amorphous Al2O3 with 7.2×10¹⁴ OH/cm², MoCl5 adsorbed on a full inhibitor layer of octylphosphonic acid (bound by OctPO3H2 → OctPO3H2*; 4.5 per nm²), in-plane cell area 1.11 nm², pressure of the gas 10 Pa by transition-state theory on optB88-vdW//r²SCAN+rVV10 (remark: not checked against measurements; one patch of a glass that a learned potential made; the reference layer relaxed to a lower form; the slab has a lower form; with estimated vibrations) -> base-10 logarithm of the equilibrium fractional coverage of the intact adsorbate at 400 °C, without reactions -8.9
bare TiN(100) surface, reaction SiH3(NSi2H6) → SiH3* + NSi2H6* at a full inhibitor layer of aniline (bound by aniline → C6H6N* + ½ H2; 4.5 per nm²), less one molecule per cell,, in-plane cell area 1.78 nm², pressure of the gas 10 Pa by transition-state theory on r²SCAN+rVV10 (remark: not checked against measurements; from a constrained structure, not a true saddle; the top may be a constrained point on the way into the layer; with estimated vibrations) -> E_a(from adsorbed state, 250 °C) in the Arrhenius rate law 0.87 eV, log10 of the pre-exponential factor for the reaction from the adsorbed state in s⁻¹ at 250 °C 16.0, log k (base 10, k in s⁻¹) for the surface reaction from the adsorbed state at 250 °C 7.7, lg(k_rev/s⁻¹), T = 250 °C 11.7, log10 of the one-way (forward) rate per site in s⁻¹ at 250 °C, with no reverse reaction 3.7
clean TiSi2(001) with the C54 structure, reaction HfCp(OMe)3 → Hf(C5H5)(OMe)2* + OMe* (HfCp(OMe)3 = (cyclopentadienyl)trimethoxohafnium), in-plane cell area 1.57 nm², pressure of the gas 10 Pa by transition-state theory on optB88-vdW//r²SCAN+rVV10 (remark: r2SCAN+rVV10 missed its lab check on sticking probabilities; other bonds change too; the slab has a lower form) -> log k (base 10, k in s⁻¹) for the surface reaction from the adsorbed state at 250 °C 8.1
non-crystalline Si3N4 with 4.3 surface NH2 and 4.3 surface NH per square nanometer, tetrakis(dimethylamido)hafnium adsorbed on a full inhibitor layer of 1,2-ethanedithiol (bound by ethanedithiol + NH2* → C2H5S2* + NH3; 3.4 per nm²), A = 1.16 nm² per cell by rev-vdW-DF2//r²SCAN+rVV10 (remark: not checked against measurements; one patch of a glass that a learned potential made; the reference layer relaxed to a lower form; the slab has a lower form) -> molecular adsorption energy (negative if bound) -0.71 eV
bare Mo(110), AlCl3 adsorbed on a full inhibitor layer of aniline (bound by aniline → C6H6N* + ½ H2; 2.6 per nm²), 1.54 nm² cell, gas at 10 Pa by transition-state theory on rev-vdW-DF2//r²SCAN+rVV10 (remark: not checked against measurements; with estimated vibrations) -> base-10 logarithm of the equilibrium fractional coverage of the intact adsorbate at 250 °C, without reactions 0.0
amorphous HfO2 with 6.7 OH per nm², reaction C8H18O3P* + H2O → OctPO3H2 + OH* at a full inhibitor layer of octylphosphonic acid (bound by OctPO3H2 + OH* → PC8H17O3* + H* + H2O; 5.0 per nm²), 1.19 nm² cell, gas at 10 Pa by transition-state theory on ωB97M-V//r²SCAN+rVV10 (remark: r2SCAN+rVV10 missed its lab check on layers' densities and losses; a higher saddle may lie on the way; an unconfirmed saddle; one patch of a glass that a learned potential made; other bonds change too; the top comes before the co-reactant splits; with estimated vibrations) -> E_a(from adsorbed state, 250 °C) in the Arrhenius rate law 1.10 eV, log k (base 10, k in s⁻¹) for the surface reaction from the adsorbed state at 250 °C 4.4, lg(k_rev/s⁻¹), T = 250 °C 11.7, lg of the reactive collision probability at the surface at 250 °C -12.2
model native oxide of Mo: a-MoO3, 4.1 OH nm⁻², H2 adsorbed on a full inhibitor layer of butanethiol (bound by BuSH + OH* → C4H9S* + H2O; 4.1 per nm²), A = 1.46 nm² per cell by transition-state theory on r²SCAN+rVV10 (remark: this method missed its lab check on layers' densities and losses; one patch of a glass that a learned potential made) -> log10 A (s⁻¹), molecular desorption, 250 °C 12.8, base-10 logarithm of the rate constant for desorption of the intact molecule in s⁻¹ at 250 °C 13.0, base-10 logarithm of the rate constant for desorption of the intact molecule in s⁻¹ at 350 °C 13.0, base-10 logarithm of the rate constant for desorption of the intact molecule in s⁻¹ at 450 °C 12.9
Si0.5Ge0.5(100), with OH on each dimer's Si and H on its Ge, on alternate sides of the row, MoO2Cl2 adsorbed on a full inhibitor layer of (dimethylamino)trimethylsilane (bound by SiMe3(NMe2) + H* → SiC3H9* + C2H7N; 3.3 per nm²), less one molecule per cell,, 1.22 nm² cell by transition-state theory on optB88-vdW//r²SCAN+rVV10 (remark: not checked against measurements; one random arrangement of the alloy; with estimated vibrations) -> E_a(molecular desorption, 400 °C) in the Arrhenius rate law 0.87 eV, base-10 logarithm of the rate constant for desorption of the intact molecule in s⁻¹ at 250 °C 9.5, base-10 logarithm of the rate constant for desorption of the intact molecule in s⁻¹ at 400 °C 11.4, base-10 logarithm of the rate constant for desorption of the intact molecule in s⁻¹ at 550 °C 12.6
Cu2O(100) with bridging OH at an areal density of 5.6/nm², standing in for copper's native oxide, reaction Si(nPr)(OMe)3 → Si(nPr)(OMe)2* + OMe* (with one of the surface's OH pulled off it and onto the Si in the product's settled form, so that the unit has no bond to the surface; Si(nPr)(OMe)3 = trimethoxy(propyl)silane), in-plane cell area 1.43 nm², pressure of the gas 10 Pa by transition-state theory on rev-vdW-DF2//r²SCAN+rVV10 (remark: this method missed its lab check on sticking probabilities; a lower path may exist; with estimated vibrations) -> log k (base 10, k in s⁻¹) for the surface reaction from the adsorbed state at 250 °C -0.5
bare Rh(111), reaction MoO2Cl2 → MoOCl2* + O* at a full inhibitor layer of butanethiol (bound by BuSH → C4H9S* + ½ H2; 7.0 per nm²), less one molecule per cell,, 0.99 nm² cell by r²SCAN+rVV10 (remark: not checked against measurements; an unconfirmed saddle; r2SCAN+rVV10's magnetism here may be an artefact; the reference layer relaxed to a lower form) -> energy of the transition state with respect to the separated reactants 0.80 eV, barrier height measured from the adsorbed state 1.50 eV, ΔE‡ shift of the TS level by the inhibitor (inhibited − uninhibited, best site on each) 2.44 eV
W (110), bare, MoCl5 adsorbed on a full inhibitor layer of octylphosphonic acid (bound by OctPO3H2 → PC8H18O3* + ½ H2; 5.4 per nm²), less one molecule per cell,, in-plane cell area 1.48 nm², pressure of the gas 10 Pa by transition-state theory on optB88-vdW//r²SCAN+rVV10 (remark: not checked against measurements; the adsorbed precursor is ionized, so this holds only at about one per cell; the reference layer relaxed to a lower form; with estimated vibrations) -> base-10 logarithm of the equilibrium fractional coverage of the intact adsorbate at 400 °C, without reactions -1.7
Ru (0001), bare, reaction MeSO3H → O3SMe* + H* (by O-H scission; MeSO3H = methanesulfonic acid), in-plane cell area 1.01 nm², pressure of the gas 10 Pa by transition-state theory on optB88-vdW//r²SCAN+rVV10 (remark: r2SCAN+rVV10 missed its lab check on sticking probabilities; a lower, reacted state exists) -> log10(r_net / s⁻¹) per site at 150 °C, competing reactions neglected 4.4, log10(r_net / s⁻¹) per site at 250 °C, competing reactions neglected 4.4, log10(r_net / s⁻¹) per site at 350 °C, competing reactions neglected 4.3, log10(r_net / s⁻¹) per site at 450 °C, competing reactions neglected 4.3
bare Ru(0001) versus hydroxylated monoclinic HfO2(-111), with 2.3 terminal OH and 2.3 bridging OH per nm², initial uptake of tricarbonyl(trimethylenemethane)ruthenium with no inhibitor, under 10 Pa of precursor by transition-state theory on r²SCAN+rVV10 (no better than guessing on published processes) (remark: this method missed its lab check on sticking probabilities; first steps on ideal surfaces, not a film's selectivity; the limits are for a further step that takes 1 s or no time; this approach missed its lab check on selectivity; uptake on Ru(0001) may be too high) -> lower limit of log10 of the uptake rate on Ru(0001) over that on crystalline HfO2 (150 °C) 3.5, lower limit of log10 of the uptake rate on Ru(0001) over that on crystalline HfO2 (250 °C) 4.0, lower limit of log10 of the uptake rate on Ru(0001) over that on crystalline HfO2 (350 °C) 4.3, upper limit of log10 of the uptake rate on Ru(0001) over that on crystalline HfO2 (150 °C) 7.9, upper limit of log10 of the uptake rate on Ru(0001) over that on crystalline HfO2 (250 °C) 10.0, upper limit of log10 of the uptake rate on Ru(0001) over that on crystalline HfO2 (350 °C) 9.9
Cu (111), bare, reaction SiH2(NEt2)2 → C8H21N2Si* + H* (by C-H scission; SiH2(NEt2)2 = bis(diethylamino)silane) at a full inhibitor layer of butanethiol (bound by BuSH → C4H9S* + ½ H2; 6.1 per nm²), in-plane cell area 1.48 nm², pressure of the gas 10 Pa by transition-state theory on optB88-vdW//r²SCAN+rVV10 (remark: not checked against measurements; a surface atom is drawn up, over an unknown barrier; from a constrained structure, not a true saddle; the final products' energy is unknown; with estimated vibrations) -> log10(r_net / s⁻¹) per site at 150 °C, competing reactions neglected -31.8, log10(r_net / s⁻¹) per site at 250 °C, competing reactions neglected -26.2, log10(r_net / s⁻¹) per site at 350 °C, competing reactions neglected -22.4
4H-SiC(0001), with one OH on each top Si atom, reaction O-H* + Hf(MeCp)2Me(OMe) → O-Hf(MeCp)2Me* + MeOH (Hf(MeCp)2Me(OMe) = methoxo(methyl)bis(methylcyclopentadienyl)hafnium), 0.98 nm² cell, gas at 10 Pa by transition-state theory on ωB97M-V//r²SCAN+rVV10 (remark: r2SCAN+rVV10 missed its lab check on sticking probabilities; on the hexagonally stacked one of this polytype's two terraces; with estimated vibrations) -> log10(r_net / s⁻¹) per site at 150 °C, competing reactions neglected -13.2, log10(r_net / s⁻¹) per site at 250 °C, competing reactions neglected -11.6, log10(r_net / s⁻¹) per site at 350 °C, competing reactions neglected -10.4, log10(r_net / s⁻¹) per site at 450 °C, competing reactions neglected -9.6
(0001) surface of wurtzite CoO bearing 5.7 bridging OH groups per square nanometre, representing cobalt native oxide, reaction [C4H9O3P]H* + HfCl4 → [C4H9O3P]HfCl3* + HCl at a full inhibitor layer of butylphosphonic acid (bound by BuPO3H2 → PC4H10O3* + H*; 2.8 per nm²), A = 1.40 nm² per cell by r²SCAN+rVV10 (remark: not checked against measurements; a chelated product may be lower) -> E(adsorbed products) − E(separated reactants) -1.65 eV, energy of the separated products relative to the separated reactants -1.15 eV
bare Cu(111) versus methylated amorphous SiO2 (a model of SiOCH), with 2.8 Si-CH3 and 1.4 OH per nm², initial uptake of (tert-butylimido)tris(dimethylamido)tantalum with no inhibitor, precursor at 10 Pa by transition-state theory on rev-vdW-DF2//r²SCAN+rVV10 (no better than guessing on published processes) (remark: this method missed its lab check on sticking probabilities; first steps on ideal surfaces, not a film's selectivity; one patch of a glass that a learned potential made; the slab may have a lower form; this approach missed its lab check on selectivity; uptake on Cu(111) may be too high; uptake on SiOCH may be too high) -> log10[uptake rate on Cu(111) / uptake rate on SiOCH] at 350 °C -4.5
Co (0001), bare, reaction C2H5O* + H2 → EtOH + H* at a full inhibitor layer of ethanol (bound by EtOH → C2H5O* + ½ H2; 5.4 per nm²), A = 1.47 nm² per cell by optB88-vdW//r²SCAN+rVV10 (remark: r2SCAN+rVV10 missed its lab check on layers' densities and losses) -> energy of the transition state with respect to the separated reactants 0.63 eV, E(adsorbed products) − E(separated reactants) -0.23 eV, energy of the separated products relative to the separated reactants 0.36 eV, by-product desorption energy 0.59 eV
α-cristobalite SiO2(101) slab terminated by single silanols at a coverage of 4.9 nm⁻², reaction Ru(tmm)(CO)3 → Ru(tmm)(CO)2* + CO (Ru(tmm)(CO)3 = tricarbonyl(trimethylenemethane)ruthenium), in-plane cell area 1.63 nm², pressure of the gas 10 Pa by transition-state theory on ωB97M-V//r²SCAN+rVV10 (remark: r2SCAN+rVV10 missed its lab check on sticking probabilities; a lower path may exist) -> log10(r_net / s⁻¹) per site at 150 °C, competing reactions neglected -12.9, log10(r_net / s⁻¹) per site at 250 °C, competing reactions neglected -10.4, log10(r_net / s⁻¹) per site at 350 °C, competing reactions neglected -8.7, log10(r_net / s⁻¹) per site at 450 °C, competing reactions neglected -7.5
pristine cubic TaN(100), distorted, reaction MoO2Cl2 → MoO2Cl* + Cl* at a full inhibitor layer of aniline (bound by aniline → C6H6N* + ½ H2; 3.9 per nm²), less one molecule per cell,, in-plane cell area 1.54 nm², pressure of the gas 10 Pa by transition-state theory on optB88-vdW//r²SCAN+rVV10 (remark: not checked against measurements; from a constrained structure, not a true saddle; its electronic state is in doubt; the ideal slab's distortion is peculiar to this cell; with estimated vibrations) -> E_a(from adsorbed state, 400 °C) in the Arrhenius rate law 0.72 eV, log k (base 10, k in s⁻¹) for the surface reaction from the adsorbed state at 400 °C 7.8, lg(k_rev/s⁻¹), T = 400 °C 2.1, lg of the reactive collision probability at the surface at 400 °C 0.0
amorphous TiO2 with 4.1×10¹⁴ OH/cm², reaction Ru(acac)2(CO)2 → Ru(acac)(CO)2* + acac* (Ru(acac)2(CO)2 = bis(acetylacetonato)dicarbonylruthenium), A = 1.46 nm² per cell by r²SCAN+rVV10 (remark: this method missed its lab check on barriers; one patch of a glass that a learned potential made; the saddle may be that of another motion) -> energy of the transition state with respect to the separated reactants -0.69 eV, highest barrier measured from an on-path minimum 0.88 eV
m-ZrO2(-111) hydroxylated with 4.5 bridging OH nm⁻², reaction [C6H5N]H* + Zr(NMe2)4 → [C6H5N]Zr(NMe2)3* + HNMe2 (Zr(NMe2)4 = tetrakis(dimethylamido)zirconium) at a full inhibitor layer of aniline (bound by aniline + OH* → C6H6N* + H2O; 2.3 per nm²), less one molecule per cell,, in-plane cell area 1.33 nm², pressure of the gas 10 Pa by transition-state theory on r²SCAN+rVV10 (remark: not checked against measurements; with estimated vibrations) -> log10 of the pre-exponential factor for the reaction from the adsorbed state in s⁻¹ at 250 °C 13.1, log k (base 10, k in s⁻¹) for the surface reaction from the adsorbed state at 250 °C 1.1
disordered RuO2/Ru(0001) with 3.8 OH nm⁻², a stand-in for ruthenium's native oxide, reaction MoCl5 → MoCl4* + Cl* at a full inhibitor layer of butanethiol (bound by BuSH + OH* → C4H9S* + H2O; 3.8 per nm²), less one molecule per cell,, A = 1.57 nm² per cell by r²SCAN+rVV10 (remark: not checked against measurements; its electronic state is in doubt; one patch of a glass that a learned potential made; the reference layer relaxed to a lower form) -> E(adsorbed products) − E(separated reactants) -1.44 eV
CoSi2(111) (bare, Si-Co-Si termination), reaction MoCl5 → MoCl4* + Cl*, A = 1.10 nm² per cell by r²SCAN+rVV10 (remark: not checked against measurements) -> E(adsorbed products) − E(separated reactants) -3.56 eV
uncovered Ru(0001) compared with hydroxyl-covered monoclinic ZrO2(-111), bridging OH density 4.5 nm⁻², initial uptake of (1,3-cyclohexadiene)(p-cymene)ruthenium with no inhibitor, under 10 Pa of precursor by transition-state theory on r²SCAN+rVV10 (no better than guessing on published processes) (remark: this method missed its lab check on sticking probabilities; first steps on ideal surfaces, not a film's selectivity; the limits are for a further step that takes 1 s or no time; this approach missed its lab check on selectivity; uptake on Ru(0001) may be too high; uptake on ZrO2 may be too low) -> lower bound on the uptake rate on Ru(0001) relative to that on ZrO2 at 150 °C, as log10 4.9, lower bound on the uptake rate on Ru(0001) relative to that on ZrO2 at 250 °C, as log10 5.1, lower bound on the uptake rate on Ru(0001) relative to that on ZrO2 at 350 °C, as log10 5.1, upper end of the range of log10(rate on Ru(0001) / rate on ZrO2) for uptake at 150 °C 13.4, upper end of the range of log10(rate on Ru(0001) / rate on ZrO2) for uptake at 250 °C 13.7, upper end of the range of log10(rate on Ru(0001) / rate on ZrO2) for uptake at 350 °C 14.6
bare Mo(110) versus α-cristobalite SiO2(101) with 4.9 Si-H per nm², initial uptake of Mo(CO)6 with no inhibitor, under 10 Pa of precursor by transition-state theory on r²SCAN+rVV10 (no better than guessing on published processes) (remark: this method missed its lab check on sticking probabilities; first steps on ideal surfaces, not a film's selectivity; this approach missed its lab check on selectivity; uptake on H-terminated cristobalite may be too low; uptake on Mo(110) may be too high) -> log10 of the uptake rate on Mo(110) over that on H-terminated cristobalite (150 °C) 18.2, log10 of the uptake rate on Mo(110) over that on H-terminated cristobalite (250 °C) 15.4, log10 of the uptake rate on Mo(110) over that on H-terminated cristobalite (350 °C) 13.4
Pt (111), bare, reaction Ru(EtCp)(dmpd) → C14H19Ru* + H* (by C-H scission; Ru(EtCp)(dmpd) = (2,4-dimethylpentadienyl)(ethylcyclopentadienyl)ruthenium), A = 1.07 nm² per cell by rev-vdW-DF2//r²SCAN+rVV10 (remark: not checked against measurements; its electronic state is in doubt) -> adsorbed-product state energy with respect to the isolated reactants (with annealing of the surface) -2.35 eV